DFT results

| formula | space group | system | method | result |
|---|---|---|---|---|
| MgVN₂ | R3̄m | ferromagnetic configuration | DFT-LDA | density of states within about 0.4 eV of the Fermi level 0.492 states/eV per atom; largest spin moment on one atom 0.000 μB |
| ZrMo₅ | Cmmm | - | HSE06 hybrid DFT | elastic Debye temperature 432.9 K |